We ran LAK + defect scattering theory on a lutetium vacancy complexed with interstitial carbon (V$_{Lu}$–C$_{i}$) in LuAl$_3$ (Pm$\bar{3}$m) (remark: not checked against measurements) and found that its dilute-limit defect resistivity per at.% is 21.6 μΩ cm per at.%.